DFT results

monoclinic Cu2 Se4 Tl2 Zr1 in C2/m by SevenNet-0 (machine-learned potential) -> lowest zone-center optical phonon frequency (negative if imaginary) 23.86 cm-1
tetragonal Au5 Si1 Zn4 in P4/mmm by PET-OMat-S (machine-learned potential) (remark: without LO-TO splitting) -> highest optical phonon frequency at Γ 188 cm-1
W3As4 in I4/mmm by rev-vdW-DF2 (remark: doubtful: it includes the strain energy of another functional's geometry) -> ΔE<sub>f</sub> 0.18 eV/atom
Ti6In2O in P-3m1, started as P-3m1 by SCAN -> DOS within ~0.2 eV of E<sub>F</sub> 0.972 states/eV per atom